| formula | case | method | remark | adsorption energy, negative when adsorption is favourable [eV] |
|---|---|---|---|---|
| As(OEt)3 adsorbed on α-cristobalite SiO2(101) with 4.9 single silanols per nm² | not dissociated, surface concentration 0.61E14 cm-2 | HSE06-D3//r²SCAN+rVV10 | the same calculation in r2SCAN+rVV10 missed its lab check | -1.19 |
| MeOH adsorbed on bare monoclinic HfO2(001) | coverage 0.95 per nm², intact | ωB97M-V//r²SCAN+rVV10 | the surface is metastable, as it has a lower form; at best metastable, as a reacted form is lower in r2SCAN+rVV10 | -1.79 |